Simulation summary

bare Ru(0001), C atom (in CH2; bonded to 2 H, and to 3 Ru of the surface) of the adsorbed product of the step Me* → CH2* + H* (earlier: Me is adsorbed alone), coverage 0.99 per nm²; r2SCAN ΔSCF on r2SCAN+rVV10 geometries (remark: not checked against measurements; the product may have lower forms); XPS chemical shift of C 1s vs. C bonded to 4 H in CH₄(g) (adsorbate-free surface work function added): -2.29 eV; initial-state C 1s CLS vs C bonded to 4 H in CH₄(g), after adding Φ of the adsorbate-free surface: 2.53 eV; screening contribution to the C 1s binding energy shift with respect to C bound to 4 H in gaseous CH₄, with the work function of the adsorbate-free surface added: -4.82 eV